| compound | space group | theory | formation energy per atom [eV per atom] |
|---|---|---|---|
| La4Sn3PbO4 (lanthanum tin lead oxide) | I4mm | rev-vdW-DF2 | -2.33 |